[r2SCAN] orthorhombic Ba2LaAg2 in No. 63: net magnetic moment = 0.00 μB per atom
[r2SCAN+U] Na2FeIrO6 in R-3: volume = 10.9 Å³ per atom
[r2SCAN] monoclinic Cs2Cr3Se4 in No. 8: shear modulus = 9 GPa, Young's modulus = 23 GPa
[r2SCAN] tetragonal Ta3AgSi in No. 100: net magnetic moment = 0.00 μB per atom